Computed values

The (112̄0) facet of Mg₃SSeTe [P3m1, #156] (10.6-Å-thick slab) was studied in r²SCAN (remark: doubtful: it includes the strain energy of another functional's geometry), where its surface energy σ equals 0.4 J/m2.

In the lab, PbSe (Fm-3m) shows an electron affinity of 4.2 eV. The (110) facet of rock salt PbSe [Fm3̄m, #225] (13.2-Å-thick slab) was studied in GGA-PBE, where its electron affinity χ equals 3.7 eV.

A Sb-for-Ge substitution (SbGe) in Ge₃Si₃N₈ [P6̄, #174] (11.1% Sb-doped) was studied in HSE, where its calculated widest band gap in the vicinity of the Fermi level equals 2.402 eV, its calculated E_gap (HOMO-LUMO) equals 1.039 eV, its M_tot per cell equals 1 μ_B and its maximum local spin moment equals 0.199 μ_B.

Within PET-OMAD-S (machine-learned potential), HfZr2Ti3N6 [C2/m] is found to have an arithmetic mean of the Voigt and Reuss shear moduli of 149.7 GPa, a Hill-averaged Young's modulus of 377.4 GPa, a Poisson's ratio from the Hill-averaged bulk and shear moduli of 0.260, a polycrystalline longitudinal sound velocity of 7.749 km s⁻¹, a v_t (polycrystal) of 4.411 km s⁻¹ and an elastic-constant Debye temperature T_D of 664.8 K.

Within rev-vdW-DF2, a Nb-for-W substitution (NbW) in WSnSe₄ [P6̄m2, #187] (1 in every 4 substituted) is found to have an a-axis lattice constant of 3.553 Å, a c of 12.63 Å, an average bond length at the dopant site (6 nearest neighbors) of 2.637 Å and a volume change per atom of -0.415 %.

Within r²SCAN, the (112̄0) facet of NaSnN [P6₃mc, #186] (8.3-Å-thick slab) is found to have an electron affinity χ of 2.8 eV.

Experiment gives TiO2 (anatase, I41/amd) an electron affinity of 3.9 eV. The (110) facet of anatase TiO₂ [I4₁/amd, #141] (9.3-Å-thick slab) was studied in r2SCAN+rVV10, where its electron affinity χ equals 4.3 eV.

Within GGA-PBE, Co₄HfZrSi₃Ge [Amm2, #38] is found to have a calculated energy band gap of 0.0 eV.

Experimentally, bulk PtAs2 (Pa-3) has a band gap of 0.8 eV (thermal gap). The (001) facet of PtAs₂ [C2/m, #12] (22.1-Å-thick slab) was studied in optB88-vdW, where its calculated energy band gap equals 0.0 eV.

Within LAK, a neutral vacant Au site (VAu) in ScAu₃ [P6₃/mmc, #194] (24-atom host supercell) is found to have a DOS near E_F (about ±0.4 eV) of 0.471 states/eV per atom.

Within r²SCAN, the (112̄0) facet of WTiC₂ [R3̄m, #166] (9.1-Å-thick slab) is found to have a WF of 4.2 eV.

A Cd-for-In substitution (CdIn) in ScIn₂AlN₄ [P4̄2m, #111] (25% Cd-doped) was studied in AM05, where its M_tot per cell equals 0.968 μ_B and its maximum local spin moment equals 0.157 μ_B.